HISS predicts that Al on Si's site next to a vacancy of N in beta-Si3N4 (P63/m) (on the N site with 3 Si neighbours at a mean 1.73 Å, net spin 0 μB at charge +2 and 1 μB at charge +1) (remark: one charge is never the lowest (negative U); such values missed their lab check) has an emission width at 0 K (electron capture at charge +2) of 0.64 eV.
r2SCAN-D4/SMD//B3LYP-D4 predicts that HF2⁻ attack on Si(SiH3)3–Br (molecular model of silicon after a halogen etch) in water with rupture of the Si–Br bond (with 3 extra explicit water molecules and 1 M etchant, via an associative route) (remark: this method missed its lab check; no saddle was found, so a constrained structure stands in for it) has a Gibbs energy of the first transition state relative to the separated reactants (Si-F forms, 25 °C) of 21.7 kJ/mol and a Gibbs energy of the second transition state relative to the separated reactants (Si-Br breaks, 25 °C) of -14.7 kJ/mol.
HISS gives a vacancy–hydrogen defect pair (V_O–H_i) in monoclinic HfO2 (O site, CN = 3 (Hf), d_avg = 2.08 Å, M = 1 μB (q = +2), 0 μB (q = +1), metastable at q = +2) (remark: one charge is never the lowest (negative U); the pair isn't bound at some charges; such values missed their lab check) a relaxation energy (charge +2, from the geometry of charge +1) of 0.98 eV, a Huang Rhys factor (charge +2, from the geometry of charge +1) of 30, an effective phonon energy (charge +2, along the +2/+1 configuration coordinate) of 27 meV, a relaxation energy (charge +1, from the geometry of charge +2) of 1.45 eV, a Huang Rhys factor (charge +1, from the geometry of charge +2) of 44 and an effective phonon energy (charge +1, along the +2/+1 configuration coordinate) of 29 meV.
rev-vdW-DF2 gives an isolated Cr adatom on clean β-Mo2N(001) (remark: the same calculation in r2SCAN+rVV10 missed its lab check on barriers) a hopping diffusion barrier in the easiest direction of 0.520 eV.
HSE06 at r2SCAN's lattice predicts that an oxygen–silicon defect pair (O_As–Si_Ga) in zinc-blende GaAs (charge 0, Cs symmetry, local vibrational mode: the 2nd highest of 4, an asymmetric As-Si-As stretch) has a harmonic wavenumber (64-site cell, one k-point) of 424 cm-1.
RPBE on rescaled rev-vdW-DF2 geometries gives a layer of atomic O on the Ru/Si-terminated CsCl-type RuSi(110) surface (9.6 O atoms/nm²) (remark: the same calculation in rev-vdW-DF2 missed its lab check on pure metals; the layer reconstructs the surface, and other reconstructions may be lower; metastable, as a structure with another adatom moved lies lower) a mean adsorption energy per O atom (O taken from gaseous H2O minus H2, negative if exothermic) of 0.14 eV.
TASK gives the C interstitial near the SiO2/4H-SiC(1-100) interface (in amorphous SiO2, 1.0 Å from interface 2, coordinated by 1 C and 3 Si in charge state +2 and by 1 C and 2 Si in charge state -2) (remark: one site in one model; one charge is only metastable; not converged with the cell's size; its depth differs with its charge; the same calculation in HSE06 missed its lab check) a transition level above valence band of 4H-SiC (-1/-2) of 3.28 eV.
HSE06 ΔSCF gives a Si atom (bonded to 2 O at 1.65 to 1.74 Å, 1 Hf at 2.60 Å and 1 Zr at 2.76 Å; 1.0 Å from the defect's centre; 0.1 Å into the amorphous SiO2 from the interface) at an O vacancy (charge -2; 0.4 Å into the orthorhombic Hf0.5Zr0.5O2 from the interface) in a stack of orthorhombic Hf0.5Zr0.5O2(100) on amorphous SiO2 (remark: atoms' shifts narrowly missed their lab check; one small model of the interface; the alloy is an ordered stand-in; the frozen core made Si's shifts 12% too large in test molecules) a core-level Si 2p binding-energy shift (relative to the same atom without the defect) of -4.15 eV.